Computed values

We ran DFT (r2SCAN) on Sc2Ba2O5 (Ima2) (at T = 600 K) and found that its ω at 50% κ_ph accumulation is 46 cm⁻¹ and its ω at 90% κ_ph accumulation is 362 cm⁻¹. We ran hybrid DFT (HSE06) on BaCa2Si3O9 (P-1) and found that its ε_inf is 2.79, its refractive index is 1.67, its optical birefringence is 0.019, its reflectivity below the band gap is 0.063 and its electronic polarizability volume is 17.8 Å³ per formula unit. As measured, it has a refractive index of 1.69 (single crystal, at 486.1 nm, in the basal plane). We ran DFT (r2SCAN) on Be3ZnO4 (I-42m) and found that its electron Fröhlich parameter α_e is 1.40, its electron-polaron binding energy E_b is 154 meV, its electron polaron mass is 0.59 mₑ, its dimensionless Fröhlich hole–phonon coupling constant is 2.79, its polaron binding energy for holes is 313 meV and its hole effective mass including the polaron correction is 3.1 mₑ. We ran DFT (r2SCAN) on La3SbO7 (Cmcm) and found that its rms vibrational amplitude of lanthanum along a single axis at T = 298 K is 0.073 Å, its rms vibrational amplitude of antimony along a single axis at T = 298 K is 0.055 Å and its rms vibrational amplitude of oxygen along a single axis at T = 298 K is 0.091 Å.